DFT results

At the r²SCAN level, a neutral Sr-site vacancy (VSr) in LiSr3SbO6 (R-3c, #167) (44-atom host supercell) shows a total spin moment m_s of the cell of 2 Bohr magnetons and a largest local spin magnetic moment μ_spin of 0.144 Bohr magnetons.
According to GGA-PBE, a Ti atom occupying a Nb lattice site (TiNb) in half-Heusler NbFeSb (1/8 substitution) (remark: doubtful) has a total spin moment m_s of the cell of 0.407 Bohr magnetons and a largest local spin magnetic moment μ_spin of 0.072 Bohr magnetons.
According to PBE+D4, Sb substituting for Si in Si2CO6 (C2) (25% Sb) has a total spin moment m_s of the cell of 1 Bohr magnetons and a largest local spin magnetic moment μ_spin of 0.493 Bohr magnetons.
At the LDA level, a Pb atom occupying an Al lattice site (PbAl) (site 3 of 3) in GaAl3B2N6 (Cm, #8) (1/9 substitution) shows a total spin moment m_s of the cell of 1 Bohr magnetons and a largest local spin magnetic moment μ_spin of 0.344 Bohr magnetons.
At the PBE+D3(BJ) level, a neutral Cd-site vacancy (VCd) in CdS (I-4m2, #119) (biaxially strained by -0.5% in the (001) plane, cell of 32 atoms) (remark: doubtful: the moment doesn't fit the electron count, so bands are partly filled on this k-mesh) shows a total spin moment m_s of the cell of 0.889 Bohr magnetons and a largest local spin magnetic moment μ_spin of 0.167 Bohr magnetons.
According to GGA-PBEsol, a P atom occupying a S lattice site (PS) (next to 1 Zn) in Y4MgZnS8 (F-43m, #216) (12.5% P doping) has a total spin moment m_s of the cell of 0.938 Bohr magnetons and a largest local spin magnetic moment μ_spin of 0.271 Bohr magnetons.
According to GGA-PBE, a vanadium atom occupying a Mo lattice site in WMoO6 (P4mm, #99) (1/4 substitution) (remark: doubtful) has a total spin moment m_s of the cell of 0.105 Bohr magnetons and a largest local spin magnetic moment μ_spin of 0.007 Bohr magnetons.
According to vdW-DF2, Mo substituting for Ta in TaNbO5 (P21/m) (1 in 4) (remark: doubtful) has a total spin moment m_s of the cell of 0.191 Bohr magnetons and a largest local spin magnetic moment μ_spin of 0.119 Bohr magnetons.
At the GGA-PBE level, a neutral Al-on-P antisite defect (AlP) (site 3 of 3) in Ga5AlP3As3 (P1, #1) (36-atom host supercell) shows a total spin moment m_s of the cell of 0.000 Bohr magnetons and a largest local spin magnetic moment μ_spin of 0.000 Bohr magnetons.
According to GGA-PBEsol, As substituting for Te in a sheet of MoTe2 (12.5% As) (remark: doubtful: the moment doesn't fit the electron count, so bands are partly filled on this k-mesh) has a total spin moment m_s of the cell of 0.603 Bohr magnetons and a largest local spin magnetic moment μ_spin of 0.100 Bohr magnetons.
According to GGA-PBEsol, a neutral Si-site vacancy (VSi) (site 2 of 3) in SnSi3C4 (P3m1, #156) (32-atom supercell, -1.5% in-plane biaxial strain, (0001)-oriented in the ordered crystal's frame) (remark: doubtful) has a total spin moment m_s of the cell of 0.312 Bohr magnetons and a largest local spin magnetic moment μ_spin of 0.062 Bohr magnetons.
At the GGA-PBE level, the neutral H interstitial (H_i) in KCrO2 (C2/m, #12) (32-atom host supercell) shows a total spin moment m_s of the cell of 1 Bohr magnetons and a largest local spin magnetic moment μ_spin of 2.544 Bohr magnetons.